First-principles data

Calculations on scheelite-type sodium technetate(VII) [I4₁/a] with r²SCAN yield a distance to the next valence band of 0.00 eV.

With r2SCAN+rVV10, we obtain for NaAgCaBr4 [Imma] a distance to the next valence band of 0.00 eV.

With r²SCAN, we obtain for sulvanite-type copper vanadium selenide a distance to the next valence band of 0.00 eV.

With r²SCAN, we obtain for AcGeF7 [P21/m] a distance to the next valence band of 0.00 eV.

Calculations on BaAgZrF7 [Pnma] with r²SCAN yield a distance to the next valence band of 0.00 eV.

Calculations on Cs₃Pm₂BiSe₆ [C2/m] with r2SCAN+rVV10 yield a distance to the next valence band of 0.05 eV.

Calculations on C₁₂H₁₅BrN₂O₂ [P2₁/m] with r2SCAN+rVV10 yield a distance to the next valence band of 0.12 eV.

With r²SCAN, we obtain for Rb₂LiPO₄ [Cmc2₁] a distance to the next valence band of 0.00 eV.

Calculations on BaB₂S₄ [Cccm] with r²SCAN yield a distance to the next valence band of 0.00 eV.

Calculations on BiSbSe3 [Pnma] with r2SCAN+rVV10 yield a distance to the next valence band of 0.00 eV.

Calculations on Dy₃CuSnS₇ [P6₃] with r²SCAN yield a distance to the next valence band of 0.00 eV.

Calculations on RbBaAsS₄ [P2₁/m] with r2SCAN+rVV10 yield a distance to the next valence band of 0.14 eV.

Calculations on AlCl4 [P-1] with r2SCAN+rVV10 yield a distance to the next valence band of 0.22 eV.

Calculations on C₁₄H₁₃ClO₄ [P-1] with r2SCAN+rVV10 yield a distance to the next valence band of 0.10 eV.

Calculations on RbHgRhF₆ [P312] with r²SCAN yield a distance to the next valence band of 0.00 eV.

Calculations on BaY₂Mo₄O₁₆ [C2/c] with r²SCAN yield a distance to the next valence band of 0.00 eV.

With r2SCAN+rVV10, we obtain for K₂AsTe₂ [Pnma] a distance to the next valence band of 0.00 eV.

With r2SCAN+rVV10, we obtain for CsBi₂Cl₇ [Cmmm] a distance to the next valence band of 0.34 eV.

With r²SCAN, we obtain for Mg3Nb2O8 [Cmce] a distance to the next valence band of 0.00 eV.

Calculations on CsRbK₂H₄ [I4/mmm] with r2SCAN+rVV10 yield a distance to the next valence band of 0.07 eV.

Calculations on K3TaPo3Se [R3m] with r2SCAN+rVV10 yield a distance to the next valence band of 0.38 eV.

Calculations on Ge₂ON₂ [Cmc2₁] with r²SCAN yield a distance to the next valence band of 0.00 eV.

Calculations on C₁₆H₁₅F₃N₂S [P-1] with r2SCAN+rVV10 yield a distance to the next valence band of 0.01 eV.

Calculations on Ge₂SiS₆ [Ibam] with r²SCAN yield a distance to the next valence band of 0.25 eV.

Calculations on Rb4Ag2BiSb [Amm2] with r2SCAN+rVV10 yield a distance to the next valence band of 0.05 eV.

With r²SCAN, we obtain for CsBiCr₂O₈ [C2/m] a distance to the next valence band of 0.75 eV.

With r²SCAN, we obtain for CuInW2O8 [C2/c] a distance to the next valence band of 0.04 eV.

Calculations on LiSrSb [Pnma] with r2SCAN+rVV10 yield a distance to the next valence band of 0.08 eV.

With r2SCAN+rVV10, we obtain for LiInZrBr6 [P-31c] a distance to the next valence band of 0.55 eV.

With r²SCAN, we obtain for Ag₃SbS₄ [Pmn2₁] a distance to the next valence band of 0.01 eV.

With r²SCAN, we obtain for Ca2Mg(CO3)3 [P31c] a distance to the next valence band of 0.00 eV.

Calculations on BiInF₆ [R-3] with r²SCAN yield a distance to the next valence band of 1.68 eV.